Sc$_{5}$FeZn$_{4}$ (110) (P4/mmm), 6.8 Å slab by DFT-HSE06 (remark: doubtful: it includes the strain energy of another functional's geometry) -> surface energy γ 1.30 J m⁻²